{"compound": "MnFeNi6", "space_group": "P4/mmm", "system": "+2.4% biaxial strain in the (110) plane", "method": "DFT (PBEsol)", "relative change in the (110) interplanar spacing [%]": -1.389}
{"compound": "cristobalite-type boron arsenate", "space_group": "I-4, No. 82", "system": "+1% equibiaxial strain in (110)", "method": "DFT (PBEsol)", "relative change in the (110) interplanar spacing [%]": -0.660}
{"compound": "STeZn2", "space_group": "P-4m2, No. 115", "system": "-0.75% equibiaxial strain in (110)", "method": "DFT (PBE)", "relative change in the (110) interplanar spacing [%]": 0.816}
{"compound": "KNaO6Ta2", "space_group": "P4/mmm, No. 123", "system": "+2.4% equibiaxial strain in (110)", "method": "DFT (PBE)", "relative change in the (110) interplanar spacing [%]": -1.611}
{"compound": "MgTe2Zn", "space_group": "P-4m2, No. 115", "system": "+0.8% equibiaxial strain in (110)", "method": "DFT (PBE)", "relative change in the (110) interplanar spacing [%]": -0.964}
{"compound": "FeMnNi9Pt", "space_group": "P4mm, No. 99", "system": "-1% equibiaxial strain in (110)", "method": "DFT (PBE)", "relative change in the (110) interplanar spacing [%]": 0.723}
{"compound": "Ta3Nb2Ru5", "space_group": "P4/mmm", "system": "-2% biaxial strain in the (110) plane", "method": "DFT (PBEsol)", "relative change in the (110) interplanar spacing [%]": 2.488}
{"compound": "tetragonal Ba122", "space_group": "I4/mmm, No. 139", "system": "-0.75% equibiaxial strain in (110)", "method": "DFT (PBE)", "remark": "doubtful", "relative change in the (110) interplanar spacing [%]": 0.466}